DFT results

We ran DFT (PBEsol) on O_{i}× in Hf-Mo-Pt compound Hf2MoPt in P4/mmm, No. 123 (32-atom cell) and found that its electronic density of states near the Fermi level (within about 0.4 eV) is 0.669 states/eV per atom.
We ran DFT (PBEsol) on InAu2Bi in Pmmn and found that its electronic density of states near the Fermi level (within about 0.4 eV) is 0.384 states/eV per atom.
When Zn substituting for Ag in AgCu3 in P4/mmm (12.5% Zn) is calculated with r2SCAN+SOC, the electronic density of states near the Fermi level (within about 0.4 eV) is 0.265 states/eV per atom.
We ran HISS on CaRuB in P4/nmm and found that its electronic density of states near the Fermi level (within about 0.4 eV) is 0.326 states/eV per atom.
When O_{N} in ZrNbCN in P3m1, No. 156 (25% O) is calculated with rev-vdW-DF2, the electronic density of states near the Fermi level (within about 0.4 eV) is 0.309 states/eV per atom.
We ran r2SCAN+rVV10 on Co_{Cr} (site 1 of 2) in hafnium niobium chromium nitride HfNb2Cr2N5 in R3m, No. 160 (1 in 8) (remark: doubtful: the cells may differ in a second way, such as a distortion that only some of them made, so their differences needn't come from the stated change) and found that its electronic density of states near the Fermi level (within about 0.4 eV) is 0.303 states/eV per atom, its DOS spin polarization near EF is 11.43 % and its total spin magnetic moment of the cell is 19.31 μ_B.
We ran r2SCAN meta-GGA on Cd4FeOSe4 in I-4, No. 82 (remark: doubtful: the run may have ended in a false, metastable or unconverged electronic or spin state) and found that its electronic density of states near the Fermi level (within about 0.4 eV) is 0.283 states/eV per atom and its DOS spin polarization near EF is -96.80 %.
We ran SG4 on the Ti-Cu-Ni compound Ti6CuNi in P4/mmm, No. 123 and found that its electronic density of states near the Fermi level (within about 0.4 eV) is 1.162 states/eV per atom.
We ran DFT (PBEsol) on Ca5TaN4F2 in Amm2, No. 38 (remark: doubtful: a missing or small moment may come from starting with too little spin, or none) and found that its electronic density of states near the Fermi level (within about 0.4 eV) is 0.204 states/eV per atom.
When a neutral Ge vacancy in Pd4Ga3Ge in R3 (32-atom cell) is calculated with r2SCAN+SOC, the electronic density of states near the Fermi level (within about 0.4 eV) is 0.288 states/eV per atom.
We ran rVV10 on V_{W}× in titanium tungsten niobium selenide TiW2NbSe8 in P-6m2, No. 187 (36-atom cell) and found that its electronic density of states near the Fermi level (within about 0.4 eV) is 0.620 states/eV per atom.
We ran r2SCAN meta-GGA on Ta substituting for Zr (next to 12 Co, 1 Nb and 3 Zr) in Zr3NbCo8 in R3m (11.1% Ta) and found that its electronic density of states near the Fermi level (within about 0.4 eV) is 1.246 states/eV per atom.